Computed values

PET-MAD-S 1.6 (machine-learned potential) predicts that In3NAs2 (P3m1) has an atomic volume of 24 Å³ per atom. DFT (LDA) predicts that ZnMn2SnO6 (R3) has a largest single-site spin moment (m_max) of 4.082 μ_B. PET-OMAD-S (machine-learned potential) gives Ti4AlAg3 (I4/mmm) an incompressibility of 119 GPa. EAM (force field) predicts that Ti2CuAl (Pmmm) (remark: doubtful: it relaxed to a cell whose proportions differ from the given one's by over 8%) has a min. optical phonon freq. at Γ (imag. as negative) of 106.2 cm-1. DFT-PBEsol gives InSbO2 (P63/mmc) a mean density of states in a window of roughly ±0.2 eV centred on EF of 0.159 states/eV per atom. PBE0 gives Sb2S2Te (R3m) a calculated Eg (direct) of 1.483 eV. B3LYP predicts that α-B (R-3m) has a calculated band gap Eg of 2.8 eV. When B (phase not stated) is measured, the band gap is 1.55 eV (298 K). DFT-PBEsol gives NaLi2S9 (Imm2) (remark: without LO-TO splitting) a highest-frequency Γ mode without LO–TO splitting of 548 cm-1. DFT (r2SCAN) gives TiNbGe (I4/mmm) (constrained to the TiVGe lattice) a mean density of states in a window of roughly ±0.2 eV centred on EF of 0.440 states/eV per atom. hybrid DFT (HSE06) predicts that ordered SnSe0.25Te0.75 (Pmmm) has a formation energy per atom of -0.3 eV atom⁻¹. DFT (r2SCAN) predicts that Al2B3As3Sb2 (Imm2) has a formation energy per atom of 0.1 eV atom⁻¹. r²SCAN+rVV10 gives SnBr2 (C2/m) a unit-cell edge length a of 13.16 angstrom, a b-axis lattice constant of 4.261 angstrom, a c lattice constant of 10.02 angstrom, a ρ of 4.940 g/cc, an average nearest-neighbor distance of 2.887 angstrom and a β (conventional cell) of 91.87 °. As measured, SnBr2 (Pnma) has a density of 4.923 g/cm³.